{"compound": "ZrGe", "space_group": "Cmcm", "method": "DFT-PBEsol", "remark": "doubtful", "average band velocity magnitude at E_F [10⁵ m/s]": 4.293}
{"compound": "ordered AgSi0.5Sn0.5", "space_group": "P4/mmm", "method": "DFT-PBEsol", "remark": "doubtful", "average band velocity magnitude at E_F [10⁵ m/s]": 10.41}
{"compound": "Au3Rh", "space_group": "Pm-3m", "method": "DFT-PBEsol", "average band velocity magnitude at E_F [10⁵ m/s]": 3.745, "isotropic shear modulus μ (Hill approximation) [GPa]": 32.37, "isotropic Young's modulus in the Voigt–Reuss–Hill (VRH) scheme [GPa]": 92.09, "elastic constant C11 [GPa]": 218.5, "elastic constant C12 [GPa]": 187.0, "elastic constant C44 [GPa]": 52.21}
{"compound": "Zn2Al", "space_group": "P-3m1", "method": "DFT (LDA)", "remark": "doubtful", "average band velocity magnitude at E_F [10⁵ m/s]": 12.36}
{"compound": "PdNiAuIn intermetallic", "space_group": "Pmmm", "system": "(001) in-plane biaxial strain of -1%", "method": "HSE03", "remark": "doubtful", "average band velocity magnitude at E_F [10⁵ m/s]": 6.300}
{"compound": "Ag2AuIn", "space_group": "F-43m", "method": "DFT-r2SCAN", "remark": "doubtful", "average band velocity magnitude at E_F [10⁵ m/s]": 13.66}
{"compound": "BaCaIrGa intermetallic", "space_group": "R3m", "method": "M06-SX", "remark": "doubtful", "average band velocity magnitude at E_F [10⁵ m/s]": 3.912}
{"compound": "BaMg intermetallic", "space_group": "Fd-3m", "method": "r2SCAN+SOC", "remark": "doubtful", "average band velocity magnitude at E_F [10⁵ m/s]": 3.570}
{"compound": "MgAg2Sn intermetallic", "space_group": "P4/mmm", "method": "PBEsol+SOC", "remark": "doubtful", "average band velocity magnitude at E_F [10⁵ m/s]": 10.15}
{"compound": "Rh", "space_group": "P63/mmc", "method": "DFT-PBEsol", "average band velocity magnitude at E_F [10⁵ m/s]": 4.211}
{"compound": "β-PdCu", "method": "DFT-PBEsol", "average band velocity magnitude at E_F [10⁵ m/s]": 2.927, "isotropic shear modulus μ (Hill approximation) [GPa]": 53.14, "isotropic Young's modulus in the Voigt–Reuss–Hill (VRH) scheme [GPa]": 145.6, "elastic constant C11 [GPa]": 210.3, "elastic constant C12 [GPa]": 174.8, "elastic constant C44 [GPa]": 106.3}
{"compound": "AuCu2Ag", "space_group": "Pmmm", "method": "DFT-PBEsol", "average band velocity magnitude at E_F [10⁵ m/s]": 10.20, "isotropic shear modulus μ (Hill approximation) [GPa]": 40.28, "isotropic Young's modulus in the Voigt–Reuss–Hill (VRH) scheme [GPa]": 111.1, "orientationally averaged unscreened plasma frequency [eV]": 7.963, "directionally averaged resistivity–mean free path product [10⁻¹⁶ Ω m²]": 8.594, "polycrystalline Poisson's ratio ν (Hill average)": 0.380}
{"compound": "V2CuSi", "space_group": "P4/mmm", "method": "AM05", "remark": "doubtful", "average band velocity magnitude at E_F [10⁵ m/s]": 3.707}
{"compound": "platinum antimonide PtSb2", "space_group": "Fm-3m", "method": "WC", "remark": "doubtful", "average band velocity magnitude at E_F [10⁵ m/s]": 6.687}
{"compound": "YHfInAl intermetallic", "space_group": "P4mm", "method": "DFT-PBEsol", "remark": "doubtful", "average band velocity magnitude at E_F [10⁵ m/s]": 3.191}
{"compound": "ScZrInGa", "space_group": "P4mm", "method": "DFT-r2SCAN", "remark": "doubtful", "average band velocity magnitude at E_F [10⁵ m/s]": 2.692}
{"compound": "hexagonal close-packed Ir", "method": "DFT (LDA)", "remark": "doubtful", "average band velocity magnitude at E_F [10⁵ m/s]": 5.457}
{"compound": "ZrPb intermetallic", "space_group": "Cmcm", "method": "DFT-PBEsol", "remark": "doubtful", "average band velocity magnitude at E_F [10⁵ m/s]": 3.258}
{"compound": "LiRh", "space_group": "P-6m2", "method": "DFT-r2SCAN", "remark": "doubtful", "average band velocity magnitude at E_F [10⁵ m/s]": 3.649, "ω_p ∥ c [eV]": 0.632, "ρλ figure of merit for c-axis transport [10⁻¹⁶ Ω m²]": 773.3}
{"compound": "BaAgC2", "space_group": "P4/mmm", "method": "OFR2", "remark": "doubtful", "average band velocity magnitude at E_F [10⁵ m/s]": 2.378}
{"compound": "Mg2CuSn intermetallic", "space_group": "P4/mmm", "system": "keeping the Mg2AuSn lattice", "method": "DFT-PBEsol", "remark": "doubtful", "average band velocity magnitude at E_F [10⁵ m/s]": 9.774}
{"compound": "platinum germanide PtGe2", "space_group": "Fm-3m", "system": "keeping the PtSn2 lattice", "method": "DFT (LDA)", "remark": "doubtful", "average band velocity magnitude at E_F [10⁵ m/s]": 6.938}
{"compound": "IrPt3 intermetallic", "space_group": "Pm-3m", "method": "BLYP", "remark": "doubtful", "average band velocity magnitude at E_F [10⁵ m/s]": 3.511}
{"compound": "LaScNiCu intermetallic", "space_group": "Amm2", "system": "keeping the LaYNiCu lattice", "method": "DFT (LDA)", "remark": "doubtful", "average band velocity magnitude at E_F [10⁵ m/s]": 2.845}
{"compound": "V2MoIr intermetallic", "space_group": "Fm-3m", "method": "PBEsol+SOC", "remark": "doubtful", "average band velocity magnitude at E_F [10⁵ m/s]": 2.726}
{"compound": "ZrAgGa2 intermetallic", "space_group": "P4/mmm", "method": "PBEsol+SOC", "remark": "doubtful", "average band velocity magnitude at E_F [10⁵ m/s]": 6.227}
{"compound": "ZrHfMo intermetallic", "space_group": "P3m1", "method": "DFT-HSE06", "remark": "doubtful", "average band velocity magnitude at E_F [10⁵ m/s]": 4.120}
{"compound": "CdAg3 intermetallic", "space_group": "P-6m2", "method": "DFT-HSE06", "remark": "doubtful", "average band velocity magnitude at E_F [10⁵ m/s]": 13.84}
{"compound": "La2NiPd intermetallic", "space_group": "P4/mmm", "method": "rSCAN", "remark": "doubtful", "average band velocity magnitude at E_F [10⁵ m/s]": 4.304}
{"compound": "Bi1 Ge2 Sr1", "space_group": "P4/mmm", "method": "DFT-HSE06", "remark": "doubtful", "average band velocity magnitude at E_F [10⁵ m/s]": 6.245}
{"compound": "C1 V2", "space_group": "P-3m1", "system": "uniaxial strain ∥ [11-20]: -1.2%", "method": "HISS", "remark": "doubtful", "average band velocity magnitude at E_F [10⁵ m/s]": 3.562}
{"compound": "MoAu intermetallic", "space_group": "P21/m", "method": "DFT-PBEsol", "average band velocity magnitude at E_F [10⁵ m/s]": 5.993}